Calculated properties

r²SCAN predicts that Y4Rh2Pd (space group R-3m) has a spectral width of the indefinite-permittivity range of 0.00 eV and an average interband ε₂ between 800 and 2500 nm of 27.
r²SCAN gives Ca4Pd2Ag3 (space group P-3m1) a ΔHf of -0.42 eV/atom.
r²SCAN predicts that ZrV2Ga4 (space group I4/mmm) has an average net Bader charge per Zr atom of 1.41 e, an average net Bader charge per V atom of 0.70 e and an average net Bader charge per Ga atom of -0.70 e.
r²SCAN predicts that Cr2MnIrN (space group Pmm2) (remark: metallic, and in good metals electrons carry most of the heat) has a B/G of 1.68, a speed of sound (longitudinal) of 5.52 km/s, a transverse wave speed cT of 3.18 km/s, an average speed of sound of 3.53 km/s, a Debye temperature TD of 459 K and a κL,min of 1.3 W m-1 K-1.
r²SCAN predicts that ZrW14Mo (space group Cmmm) has a small-sphere absorption in water over the 400–700 nm range of 11 μm²/μm³ and a small-sphere absorption in water over the 700–1350 nm range of 4.3 μm²/μm³.
HSE06 predicts that CoPdF6 (space group R-3) has a theoretical E_gap of 2.17 eV.
r²SCAN predicts that RbAu (space group Pm-3m) has a mean Bader basin volume V_Bader of Rb of 27.0 Å3 and a mean Bader basin volume V_Bader of Au of 41.8 Å3.
r2SCAN+rVV10 gives (C4H10O2N)Cl·H2O (space group P1) an electron effective mass along an axis tilted 10 degrees from [101] of 5.3 m₀, an electron effective mass along an axis tilted 23 degrees from [10−1] of 16 m₀ and a conduction-band effective mass 16° off the ac-plane normal of 24 m₀.